Crystal  Symmetry  Case  Method  Remark  Isotropic ⁷³Ge hyperfine coupling a [MHz]  Axial ⁷³Ge hyperfine coupling b (A∥ = a + 2b) [MHz]
rutile GeO2  P4_2/mnm, #136  Cd replacing Ge, charge -1, spin 1/2, about D2h symmetry, nucleus: Ge with 6 O at 1.83 to 1.93 Å, 2.92 Å from the atom with the most spin, mean of 2 alike  r2SCAN on HSE06 geometries  the isotropic part lacks core polarization  9.71  -0.13